Simulation summary

Within r2SCAN meta-GGA, an O atom (bonded to 1 In, 1 Ga and 2 Zn; 3.00 Å from the defect) at an O vacancy (charge 0; the missing O was bonded to 1 In, 2 Ga and 1 Zn; nearest metals In at 1.6 Å, Zn at 2.0 Å, Ga at 2.3 Å, Ga at 2.5 Å and Ga at 2.8 Å) in amorphous InGaZnO4 (remark: such values missed their lab check; a learned potential made the glass) is found to have a nuclear quadrupole coupling constant C_Q of ¹⁷O of 2.60 MHz and a quadrupolar asymmetry of 0.41.